Computed values

harmonic transition-state theory on RPBE//rev-vdW-DF2 run on elementary step C2H6* + * → C2H5* + H* on Mo(111) finished: 300 °C reverse rate constant per site at unit coverages, log10(k/s⁻¹) = 6.3, log10 of the reaction probability per incident gas molecule at 300 °C = -9.5